First-principles data

With r2SCAN + spin-orbit coupling, we obtain for defect chalcopyrite HgGa2Te4 (I-4) (remark: The undoped crystal's own electrons and holes change the coefficient by 10 μV/K or more up to 10¹⁸ per cm³ at 900 K, and the second set's often at heavier doping and lower temperature too. Those values hang on the gap, and on giving electrons and holes the same relaxation time. r2SCAN usually makes a gap too narrow. HSE06 gives these bands a gap of 1.25 eV) an intrinsic carrier concentration at 600 K of 3.3e+15 per cm³ and an intrinsic carrier concentration at 900 K of 1.5e+17 per cm³. With r2SCAN+U and HSE06, we obtain for maricite-type AgMnVO4 an ωLO,max of 901 cm^-1. With r2SCAN+U, we obtain for zinc nickel fluoride (ZnNiF6) (R-3) a NN Ni–F separation of 1.78 Å and a NN Zn–F separation of 2.00 Å. With HSE06 + spin-orbit coupling, we obtain for electrons in Y2AgF7 (R-3m) a Seebeck coefficient at 600 K and a carrier concentration of 1e+18 cm⁻³ of -568 uV/K, a Seebeck coefficient at 600 K and a carrier concentration of 1e+19 cm⁻³ of -371 uV/K, a Seebeck coefficient at 600 K and a carrier concentration of 1e+20 cm⁻³ of -182 uV/K and a Seebeck coefficient at 600 K and a carrier concentration of 1e+21 cm⁻³ of -37 uV/K.